Calculated properties

Bis(cyclopentadienyl)ruthenium adsorbed on a full inhibitor layer of aniline (bound by aniline → C6H6N* + ½ H2; 1.9 per nm²) on clean (0001) surface of ruthenium (simulation cell cross-section 1.57 nm²) was studied in optB88-vdW//r²SCAN+rVV10 (remark: not checked against measurements), where its energy of molecular adsorption, with negative values meaning bound equals -0.97 eV. Butanethiol adsorbed on α-cristobalite SiO2(101) with 4.9 Cl per nm² (1.63 nm² cell) was studied in optB88-vdW//r²SCAN+rVV10 (remark: not checked against measurements), where its energy of molecular adsorption, with negative values meaning bound equals -0.56 eV. (benzene)(1,3-cyclohexadiene)ruthenium adsorbed on a full inhibitor layer of acetic acid (bound by AcOH + NH2* → C2H3O2* + NH3; 4.3 per nm²), less one molecule per cell, on a-Si₃N₄ with an areal density of 4.3 per nm² for NH₂ and 4.3 per nm² for NH (simulation cell cross-section 1.16 nm²) was studied in optB88-vdW//r²SCAN+rVV10 (remark: not checked against measurements; one patch of a glass that a learned potential made; the slab has a lower form), where its energy of molecular adsorption, with negative values meaning bound equals -1.04 eV. Tricarbonyl(2,3-dimethylbutadiene)ruthenium adsorbed on a full inhibitor layer of aniline (bound by aniline → C6H6N* + ½ H2; 5.4 per nm²), less one molecule per cell, on clean (111) surface of copper (simulation cell cross-section 1.48 nm²) was studied in r²SCAN+rVV10 (remark: not checked against measurements), where its energy of molecular adsorption, with negative values meaning bound equals -0.51 eV. Butyltrihydroxysilane adsorbed on bare W(110) (1.13 nm² cell) was studied in r²SCAN+rVV10 (remark: the adsorbed molecule has a nearly broken bond), where its energy of molecular adsorption, with negative values meaning bound equals -2.20 eV. Within r²SCAN+rVV10, CF3COOH adsorbed on clean (110) surface of molybdenum (simulation cell cross-section 1.12 nm²) is found to have an energy of molecular adsorption, with negative values meaning bound of -2.39 eV. MoF6 adsorbed on amorphous HfO₂ film surface with an areal OH density of 6.7/nm² (simulation cell cross-section 1.19 nm²) was studied in r²SCAN+rVV10 (remark: not checked against measurements; includes a rearrangement of the surface; one patch of a glass that a learned potential made), where its energy of molecular adsorption, with negative values meaning bound equals -2.63 eV. MoO2Cl2 adsorbed on a full inhibitor layer of CF3C2H4SH (bound by CF3C2H4SH + OH* → C3H4SF3* + H2O; 2.7 per nm²), less one molecule per cell, on amorphous Al₂O₃ film surface with an areal OH density of 7.2/nm² (simulation cell cross-section 1.11 nm²) was studied in HSE06-D3(BJ)//r²SCAN+rVV10 (remark: not checked against measurements; one patch of a glass that a learned potential made; the slab has a lower form), where its energy of molecular adsorption, with negative values meaning bound equals -1.56 eV.